{"formula": "orthorhombic OsW", "sg": "Pmma, no. 51", "xc": "DFT-r2SCAN", "net moment [μB/atom]": 0.00}
{"formula": "monoclinic aluminium phosphate", "sg": "Cc, no. 9", "expt.": "AlPO4 (berlinite, P3121): density = 2.618 g/cm³ (calculated from X-ray cell)", "xc": "DFT-r2SCAN", "density [g/cm³]": 2.15, "energy above competing phases [meV/atom]": 202, "cohesive energy [eV/atom]": 5.71}